DFT results

Sr6PtNi (P-31c), Pt-site Pd, 1/4 substitution; DFT-HSE06; density of states within about 0.4 eV of the Fermi level: 0.568 states/eV per atom
Sc5C (R-3m), C-site B, 1/4 substitution; HISS; density of states within about 0.4 eV of the Fermi level: 0.817 states/eV per atom
BaAg2Al2 (I4/mmm), neutral Ag vacancy, 25-atom cell; DFT-r2SCAN; density of states within about 0.4 eV of the Fermi level: 0.517 states/eV per atom
δ′-Ti2N, Ti-site Nb, Nb doping level: 12.5%; DFT-HSE06; density of states within about 0.4 eV of the Fermi level: 0.359 states/eV per atom
Y6Ru8BiSb (P2/m); WC; density of states within about 0.4 eV of the Fermi level: 0.661 states/eV per atom
Ga6S6TeSe2 (C2/m); DFT (LDA); density of states within about 0.4 eV of the Fermi level: 0.231 states/eV per atom
NbRh2Cu (P4/mmm), Cu-site Pd, 1/8 substitution; vdW-DF2; density of states within about 0.4 eV of the Fermi level: 0.341 states/eV per atom
Fe6GeSi (P4/mmm); DFT-r2SCAN; density of states within about 0.4 eV of the Fermi level: 0.526 states/eV per atom; spin polarisation near the Fermi level: -11.30 %; largest spin moment on one atom: 2.551 μB
Hf3C2Sb (P6_3/mmc); optB88-vdW; density of states within about 0.4 eV of the Fermi level: 0.346 states/eV per atom
MgV2O4 (Imma), Mg-site Sb, 1/4 substitution; DFT-r2SCAN; density of states within about 0.4 eV of the Fermi level: 0.301 states/eV per atom; spin polarisation near the Fermi level: 99.76 %; net spin moment of the cell: 17 μB; largest spin moment on one atom: 1.908 μB
TaIrSi (Pnma), Ta-site Ti, 1/8 substitution; DFT-PBEsol; density of states within about 0.4 eV of the Fermi level: 0.371 states/eV per atom
Sn3Ge7Si6 (Cm), Ge-site Al (site 2 of 7), 1/14 substitution; DFT-PBEsol; density of states within about 0.4 eV of the Fermi level: 0.114 states/eV per atom